{"formula": "SrCaO2", "sg": "I41/amd", "case": "(001) surface, ending in O over SrCa", "xc": "r2SCAN meta-GGA", "surface formation energy [J m⁻²]": 0.69}
{"formula": "Na2CuAs", "sg": "Cmcm", "case": "(110) surface, ending in Na over As", "xc": "r2SCAN meta-GGA", "surface formation energy [J m⁻²]": 0.49}
{"formula": "Na2Cu2ZrS4(20-1) slab", "sg": "#12", "case": "Cu termination above Na", "xc": "r2SCAN meta-GGA", "surface formation energy [J m⁻²]": 0.33}
{"formula": "TmPtAl(101) slab", "sg": "#62", "case": "TmPt termination above Tm", "xc": "r2SCAN meta-GGA", "surface formation energy [J m⁻²]": 1.47}